First-principles data

compound; space group; system; theory; remark; result
La2Pt4InSi3; C222; Ge_Si center (4-fold site), on 1 of 9 sublattice sites; HSE06; -; electronic density of states near the Fermi level (within about 0.4 eV) 0.391 states/eV per atom
Fe6Co3Pt4Ni3; Cmmm; Al substituting for Fe (next to 2 Co, 4 Fe, 2 Ni and 4 Pt), 1 in 12; PBEsol; -; "electronic density of states near the Fermi level (within about 0.4 eV) 0.893 states/eV per atom; near-EF spin polarization -36.83 %; net spin magnetisation per cell 45.98 μB; maximum site-projected spin moment 2.800 μB"
Y5Zn2Bi; I4/mcm; In_Zn center, on 1 of 8 sublattice sites; PBEsol; -; electronic density of states near the Fermi level (within about 0.4 eV) 0.964 states/eV per atom
TaW7; R-3m; V_W[0] center (site 3 of 3), 32 atoms/cell; HSE06; -; electronic density of states near the Fermi level (within about 0.4 eV) 0.374 states/eV per atom
Na3N; Pm-3m; P substituting for N, 1 in 8; WC; -; electronic density of states near the Fermi level (within about 0.4 eV) 0.587 states/eV per atom
Pd5Sn; Cmmm; -; r2SCAN; -; electronic density of states near the Fermi level (within about 0.4 eV) 0.677 states/eV per atom
Ca2Rh3P; R-3m; -; WC; -; electronic density of states near the Fermi level (within about 0.4 eV) 0.517 states/eV per atom
Pt7Ag; Fm-3m; -; HSE12s; -; electronic density of states near the Fermi level (within about 0.4 eV) 0.911 states/eV per atom
SnGe; R3m; Sb_Sn center (site 1 of 4), on 1 of 16 sublattice sites; r2SCAN; -; electronic density of states near the Fermi level (within about 0.4 eV) 0.146 states/eV per atom
Co2NiPt3Si6; Pm; -; rSCAN; -; electronic density of states near the Fermi level (within about 0.4 eV) 0.262 states/eV per atom
Sn2GeSi9; P3m1; V_Sn[0] center (next to 3 Ge and 1 Si), 48 atoms/cell; LAK; -; electronic density of states near the Fermi level (within about 0.4 eV) 0.155 states/eV per atom
Ir5RhPt2Al8; Fmmm; -; r2SCAN; -; "electronic density of states near the Fermi level (within about 0.4 eV) 0.239 states/eV per atom; excess enthalpy over a mechanical mixture of Pmmm Rh3PtAl4 and Pmmm Ir3PtAl4 0.582 meV/atom"
Ca8As5P; I-4; Si_As center (site 1 of 2), on 1 of 10 sublattice sites; HSE06; -; electronic density of states near the Fermi level (within about 0.4 eV) 0.317 states/eV per atom
LiIrF6; R-3; Na substituting for Li, 1 in 4; r2SCAN+D3(BJ); doubtful: the run may have ended in a false, metastable or unconverged electronic or spin state; "electronic density of states near the Fermi level (within about 0.4 eV) 0.344 states/eV per atom; near-EF spin polarization -98.00 %"
1T-zirconium ditelluride; -; Cr_Zr center, on 1 of 9 sublattice sites; rVV10; -; "electronic density of states near the Fermi level (within about 0.4 eV) 0.311 states/eV per atom; near-EF spin polarization 6.47 %; net spin magnetisation per cell 2.758 μB; maximum site-projected spin moment 2.949 μB"
PtTe; R-3m; As_Te center, on 1 of 14 sublattice sites; r2SCAN+rVV10+SOC; -; electronic density of states near the Fermi level (within about 0.4 eV) 0.437 states/eV per atom
Nb3Rh; Pm-3n; Ta_Nb center, on 1 of 24 sublattice sites; LDA; -; electronic density of states near the Fermi level (within about 0.4 eV) 0.924 states/eV per atom
ScZrTi2P2; I4mm; neutral Ti interstitial, 30-atom cell; r2SCAN+D3(BJ); -; electronic density of states near the Fermi level (within about 0.4 eV) 0.707 states/eV per atom
Ba2YAg3Bi4; P-4m2; H_i[0] center, 30 atoms/cell; PBEsol; -; electronic density of states near the Fermi level (within about 0.4 eV) 0.351 states/eV per atom
Sc3Cu2Al7; C2/m; V_Sc[0] center (16-fold site), 36 atoms/cell; PBEsol; -; electronic density of states near the Fermi level (within about 0.4 eV) 0.422 states/eV per atom
Pt4Au; C2/m; -; HSE06; -; electronic density of states near the Fermi level (within about 0.4 eV) 0.916 states/eV per atom
Sc2ZnGa; P4/mmm; Li substituting for Ga, 1 in 8; SOGGA; -; electronic density of states near the Fermi level (within about 0.4 eV) 0.712 states/eV per atom
Hf2V2C3N; Pmmm; H_i[0] center, 32 atoms/cell; r2SCAN+SOC; -; electronic density of states near the Fermi level (within about 0.4 eV) 0.466 states/eV per atom
TiCu5; F-43m; V_Ti[0] center, 24 atoms/cell; TM; doubtful: the average over energy may be far from the value at the Fermi level itself, and can even change the other way; electronic density of states near the Fermi level (within about 0.4 eV) 0.590 states/eV per atom
BaMo3Te3; P63/m; -; HSE06; -; "electronic density of states near the Fermi level (within about 0.4 eV) 0.333 states/eV per atom; GH 31.18 GPa; E_Hill 77.68 GPa; elastic stiffness c11 68.18 GPa; elastic stiffness c12 31.11 GPa; elastic stiffness c13 28.15 GPa"
Ta2Mo2Se7Te; Pm; -; HSE12s; -; electronic density of states near the Fermi level (within about 0.4 eV) 0.431 states/eV per atom
Ge7SiC4; P3m1; neutral C vacancy (site 4 of 4), 36-atom cell; BEEF-vdW; -; electronic density of states near the Fermi level (within about 0.4 eV) 0.218 states/eV per atom
TiPdGe; P31m; Pt_Ti center, on 1 of 9 sublattice sites; HSE06; -; electronic density of states near the Fermi level (within about 0.4 eV) 0.447 states/eV per atom
Mn3Fe3Ge2; P-6m2; -; HSE06; -; "electronic density of states near the Fermi level (within about 0.4 eV) 0.341 states/eV per atom; near-EF spin polarization -26.75 %; maximum site-projected spin moment 3.912 μB"
Pt3In4; R-3m; In_Pt[0] center (next to 6 In and 2 Pt), 28 atoms/cell; r2SCAN; -; electronic density of states near the Fermi level (within about 0.4 eV) 0.394 states/eV per atom
Hf6CuGa2; P-62m; Si_Ga center, on 1 of 6 sublattice sites; PBEsol; -; electronic density of states near the Fermi level (within about 0.4 eV) 0.930 states/eV per atom
Ca5InSi2; Fmmm; Si_i[0] center, 32 atoms/cell; HSE06; -; electronic density of states near the Fermi level (within about 0.4 eV) 0.412 states/eV per atom